Formula	Symmetry	Functional	Result
HfZrTi2As2	I4mm	DFT (PBEsol)	elastic stiffness constant C33 283.3 GPa; elastic stiffness constant C44 72.87 GPa; VRH Poisson's ratio 0.280; isotropic aggregate VP 5.524 km/s; vt (polycrystal) 3.054 km/s; Debye temperature (elastic) 393.9 K
intermetallic RuNi₂Al₃	P4/mmm	DFT (PBEsol)	elastic stiffness constant C33 323.8 GPa; elastic stiffness constant C44 116.8 GPa; free-carrier plasma energy averaged over all directions 5.237 eV; Drude ħω_p (ab-plane component) 5.855 eV; ħω_p,c 3.703 eV; bulk resistivity × MFP, directional mean 11.26 10⁻¹⁶ Ω m²
ZrNbAlC	P-3m1	DFT (PBEsol)	elastic stiffness constant C33 263.0 GPa; elastic stiffness constant C44 118.4 GPa; VRH Poisson's ratio 0.213; isotropic aggregate VP 7.118 km/s; vt (polycrystal) 4.297 km/s; Debye temperature (elastic) 565.8 K
AuBGeO4	I-4	DFT (PBEsol)	elastic stiffness constant C33 158.3 GPa; elastic stiffness constant C44 3.20 GPa; VRH Poisson's ratio 0.455